| formula | space group | theory | CIELAB lightness L* | CIELAB a* | colour coordinate b* | chroma in the CIE L*a*b* colour space |
|---|---|---|---|---|---|---|
| LaPd8Au4 | I4/mmm | r2SCAN | 79 | -1 | 3 | 4 |